Formula	Symmetry	Case	Method	Remark	Result
monoclinic HfO2	P21/c	Nb on Hf's site next to S on O's site, in its lowest form at each charge	DFT (r2SCAN)	not checked against measurements	(0/-) level relative to the valence band maximum 3.52 eV; rate of change with pressure of ET − EV for the (0/-1) level 18 meV/GPa; linear pressure coefficient of E_CBM − ε(0/-1) -13 meV/GPa
freestanding monolayer h-BN with Ru substituted at the N site	-	-	r2SCAN+rVV10	such values missed their lab check	(+/0) level relative to the valence band maximum 0.30 eV; vacuum-aligned ε(+1/0) -5.74 eV; (0/-) level relative to the valence band maximum 3.21 eV; vacuum-aligned ε(0/-1) -2.84 eV
ordered Mg0.75Cd0.25Te	P-43m, #215	Y_Cd, alloy with an ordered atomic arrangement	r2SCAN+rVV10 with HSE06 band edges + a polaron self-interaction correction	spin-orbit coupling matters here, and is left out; less sure for a partly filled d or f shell; the host's gap may be too narrow; this method missed its lab check	(+/0) level relative to the valence band maximum 2.58 eV; (+/0) level's depth below the conduction band minimum 0.18 eV
α-Al2O3	R-3c	Sc on Al's site, net spin 0 μB at charge 0 and 1 μB at charge -1	DD-r2SCAN	-	(0/-) level relative to the valence band maximum 8.65 eV; (0/-) level's depth below the conduction band minimum 1.49 eV